Simulation summary

HSE06 hybrid DFT gives a neutral O vacancy (VO) (site 3 of 8) in Na2Te3Mo3O16 (C2) (24-atom supercell, elemental reference states) a formation enthalpy of 2.44 eV.
r2SCAN meta-GGA gives neutral P on the Al site (PAl) in AlCa3Na3P4 (P63mc) (44-atom supercell, elemental reference states) a formation enthalpy of 2.80 eV.